{"compound": "Hf2Ti3SiCN3", "space_group": "Imm2", "method": "GGA-PBEsol", "N(E) within ~0.2 eV of E_F [states/eV per atom]": 0.411}